DFT results

Calculations on CsPbCl3(100) covered by Al(100), coincidence cell 3 with r2SCAN+rVV10 (remark: this method failed a lab check: work of separation) yield an interface separation energy of 0.396 J/m².